{"compound": "Ag4InSn", "space_group": "F-43m", "method": "r2SCAN", "volume [Å³/atom]": 20.2}
{"compound": "La4PdGa", "space_group": "C2/c", "method": "r2SCAN", "permittivity at 633 nm (ε1)": -8.8, "permittivity at 633 nm (ε2)": 23}
{"compound": "TaMoSb", "space_group": "P4/nmm", "method": "r²SCAN+rVV10", "plasma frequency [eV]": 2.99, "rms Fermi velocity [×10⁵ m/s]": 3.45, "resistivity times mean free path [×10⁻¹⁶ Ω m²]": 21.0, "lowest plasma frequency [eV]": 2.43, "highest plasma frequency [eV]": 3.23, "resistivity times mean free path along best axis [×10⁻¹⁶ Ω m²]": 18.0}
{"compound": "MoCrNi14", "space_group": "P4/mmm", "method": "r2SCAN", "magnetisation [T]": 0.19, "spin polarisation at Fermi level [%]": -83}
{"compound": "MnPdAs", "space_group": "Pm", "method": "r2SCAN", "formation energy [eV/atom]": -0.36}
{"compound": "Ba8As5Se", "space_group": "I-4", "method": "r²SCAN+rVV10", "mean Bader basin volume (Ba) [Å³]": 28.9, "mean Bader basin volume (As) [Å³]": 42.9, "mean Bader basin volume (Se) [Å³]": 40.5}
{"compound": "Cs2NdTbS4", "space_group": "P-3m1", "method": "r²SCAN+rVV10", "hole mass (in the ab plane) [m_e]": 1.1, "hole mass (along c) [m_e]": 7.4}
{"compound": "AuBi2Sb2", "space_group": "C2/m", "method": "r²SCAN+rVV10", "plasma frequency [eV]": 7.85, "rms Fermi velocity [×10⁵ m/s]": 11.5, "resistivity times mean free path [×10⁻¹⁶ Ω m²]": 9.72, "lowest plasma frequency [eV]": 7.24, "highest plasma frequency [eV]": 8.46, "resistivity times mean free path along best axis [×10⁻¹⁶ Ω m²]": 8.49}
{"compound": "K2Pd2NpS4", "space_group": "C2/m", "method": "r2SCAN", "states at the Fermi level per eV per atom of its element (Pd 4d)": 0.61, "states at the Fermi level per eV per atom of its element (Np 6d)": 0.043, "states at the Fermi level per eV per atom of its element (Np 5f)": 0.37, "states at the Fermi level per eV per atom of its element (S 3p)": 0.31}
{"compound": "LaFe2Ga2C", "space_group": "P4/mmm", "method": "r2SCAN", "resistivity times mean free path along worst axis [×10⁻¹⁶ Ω m²]": 36.1}
{"compound": "LiBe4P3", "space_group": "R-3m", "method": "r2SCAN", "electrons per atom (filled shells, P 3p)": 3.8, "band centre from the valence band top (filled shells, P 3p) [eV]": -3.34}
{"compound": "2H-CuScO2", "method": "r2SCAN", "bulk modulus [GPa]": 150}
{"compound": "GeSb2Te4", "space_group": "Pbam", "method": "r²SCAN+rVV10", "gap slope with pressure [meV/GPa]": -150, "theoretical gap slope with log volume [eV]": 2.76, "theoretical least direct gap slope with log volume [eV]": 3.83, "hydrostatic bulk modulus [GPa]": 18.4}
{"compound": "In2Rh2O7", "space_group": "Fd-3m", "method": "r2SCAN", "mean Bader basin volume (In) [Å³]": 11.9, "mean Bader basin volume (Rh) [Å³]": 10.9, "mean Bader basin volume (O) [Å³]": 11.1}
{"compound": "α-CsReO4", "space_group": "I41/amd", "method": "r2SCAN", "volume [Å³/atom]": 21.5}
{"compound": "CsFeAlF6", "space_group": "Pnma", "method": "r²SCAN+U", "volume [Å³/atom]": 14.6}